Simulation summary

## amorphous SiO2 with a methylated surface, used as a model of SiOCH, having 2.8 Si-CH3 and 1.4 OH per square nanometer, (benzene)(1,3-cyclohexadiene)ruthenium adsorbed on a full inhibitor layer of (dimethylamino)trimethylsilane (bound by SiMe3(NMe2) + H* → SiC3H9* + C2H7N; 0.7 per nm²), 1.45 nm² supercell, gas pressure 10 Pa
transition-state theory on ωB97M-V//r2SCAN+rVV10 results
remark: not checked against measurements; one patch of a glass that a learned potential made; the slab may have a lower form; with estimated vibrations
log10 of the equilibrium site occupancy (fraction of sites) by the intact molecule at 250 °C, neglecting reactions: -7.9